{"compound": "α-aluminum(III) oxide", "space_group": "R-3c", "system": "Mo on the Al site (Mo_Al), μ_tot(q = +2) = 1 μB, μ_tot(q = +1) = 2 μB", "method": "DD-r²SCAN", "remark": "such values missed their lab check", "vertical emission energy for recombination of a conduction band electron with the defect in charge state +2 [eV]": 5.87, "E_abs for electron photoemission to the conduction band from q = +1 (vertical) [eV]": 8.42, "Eem^vert (h⁺ capture, initial q = +1) [eV]": 1.73, "vertical photoionization energy for hole emission from charge state +2 [eV]": 4.28}
{"compound": "m-hafnium(IV) oxide", "system": "Fe at an interstitial site (Fe_i), μ_tot(q = +1) = 3 μB, μ_tot(q = 0) = 2 μB", "method": "HSE06", "remark": "a lower electronic state was found; the host also self-traps holes; such energies were too low in their lab check", "Eem^vert (h⁺ capture, initial q = 0) [eV]": 3.60}
{"compound": "diamond cubic elemental silicon", "space_group": "Fd-3m", "system": "substitutional O impurity (O_Si), μ_tot(q = +1) = 1 μB, μ_tot(q = 0) = 0 μB", "method": "HISS", "remark": "it has rearranged away from the named sites; a lower electronic state was found; such values missed their lab check", "vertical emission energy for recombination of a conduction band electron with the defect in charge state +1 [eV]": 0.70, "vertical photoionization energy for hole emission from charge state +1 [eV]": 0.72}
{"compound": "wurtzite AlN", "space_group": "P63mc", "system": "Au on Al's site, net spin 3 μB at charge +1 and 2 μB at charge 0", "method": "DD-r²SCAN", "remark": "such values missed their lab check", "vertical emission energy for recombination of a conduction band electron with the defect in charge state +1 [eV]": 4.44, "E_abs for electron photoemission to the conduction band from q = 0 (vertical) [eV]": 5.55, "Eem^vert (h⁺ capture, initial q = 0) [eV]": 1.10, "vertical photoionization energy for hole emission from charge state +1 [eV]": 2.21}
{"compound": "rutile TiO2", "space_group": "P42/mnm", "system": "Hg on Ti's site, net spin 0 μB at charge 0 and 1 μB at charge -1, in a metastable form at charge 0", "method": "HSE06", "remark": "one charge is never the lowest (negative U); depends on the cell's size; such energies were too low in their lab check", "vertical emission energy for recombination of a conduction band electron with the defect in charge state 0 [eV]": 1.57}
{"compound": "monoclinic zirconium(IV) oxide", "space_group": "P21/c", "system": "As on the O site (As_O), 3-fold Zr-coordinated O site, mean distance 2.09 Å, total magnetic moment 0 μB for q = +3 and 1 μB for q = +2, metastable configuration for q = +3", "method": "HSE06", "remark": "it has rearranged away from the named sites; one charge is never the lowest (negative U); the host also self-traps holes; such energies were too low in their lab check", "Eem^vert (h⁺ capture, initial q = +2) [eV]": 1.32, "vertical photoionization energy for hole emission from charge state +3 [eV]": 4.30}
{"compound": "3C-carborundum", "system": "O on the C site (O_C), μ_tot(q = +2) = 0 μB, μ_tot(q = +1) = 1 μB", "method": "HSE06", "remark": "such energies were too low in their lab check", "vertical emission energy for recombination of a conduction band electron with the defect in charge state +2 [eV]": 0.21, "E_abs for electron photoemission to the conduction band from q = +1 (vertical) [eV]": 0.44, "Eem^vert (h⁺ capture, initial q = +1) [eV]": 1.78, "vertical photoionization energy for hole emission from charge state +2 [eV]": 2.01}
{"compound": "hexagonal La2O3", "space_group": "P-3m1", "system": "C on O's site, net spin 2 μB at charge +2 and 1 μB at charge +1", "method": "r²SCAN", "remark": "one charge is never the lowest (negative U); such energies were too low in their lab check", "vertical emission energy for recombination of a conduction band electron with the defect in charge state +2 [eV]": 0.99, "E_abs for electron photoemission to the conduction band from q = +1 (vertical) [eV]": 2.91}
{"compound": "rhombohedral lanthanum aluminium oxide", "system": "Ni on the Al site (Ni_Al), μ_tot(q = +1) = 0 μB, μ_tot(q = 0) = 1 μB", "method": "HISS", "remark": "such values missed their lab check", "vertical emission energy for recombination of a conduction band electron with the defect in charge state +1 [eV]": 3.39, "E_abs for electron photoemission to the conduction band from q = 0 (vertical) [eV]": 5.95, "Eem^vert (h⁺ capture, initial q = 0) [eV]": 0.21, "vertical photoionization energy for hole emission from charge state +1 [eV]": 2.77}
{"compound": "wurtzite ZnO", "space_group": "P63mc", "system": "Ga on Zn's site next to a vacancy of O, net spin 1 μB at charge +2 and 0 μB at charge +1", "method": "DD-r²SCAN", "remark": "one charge is never the lowest (negative U); the pair isn't bound at some charges; such values missed their lab check", "vertical emission energy for recombination of a conduction band electron with the defect in charge state +2 [eV]": 0.79, "E_abs for electron photoemission to the conduction band from q = +1 (vertical) [eV]": 3.14, "Eem^vert (h⁺ capture, initial q = +1) [eV]": 0.21, "vertical photoionization energy for hole emission from charge state +2 [eV]": 2.56}
{"compound": "β-trisilicon tetranitride", "system": "P–O defect pair (P_Si–O_i), μ_tot(q = 0) = 1 μB, μ_tot(q = -1) = 0 μB", "method": "r²SCAN", "remark": "it has rearranged away from the named sites; such energies were too low in their lab check", "vertical emission energy for recombination of a conduction band electron with the defect in charge state 0 [eV]": 3.02, "E_abs for electron photoemission to the conduction band from q = -1 (vertical) [eV]": 4.65, "Eem^vert (h⁺ capture, initial q = -1) [eV]": 0.34, "vertical photoionization energy for hole emission from charge state 0 [eV]": 1.97}
{"compound": "hafnium zirconate", "space_group": "Pc", "system": "Mg–vacancy defect pair (Mg_Hf–V_O), O site, 2 Hf + 1 Zr neighbours at a mean 2.11 Å, net moment 0 μB at charge +2 and 1 μB at charge +1", "method": "HISS", "remark": "a lower electronic state was found; one charge is never the lowest (negative U); such values missed their lab check", "vertical emission energy for recombination of a conduction band electron with the defect in charge state +2 [eV]": 0.21}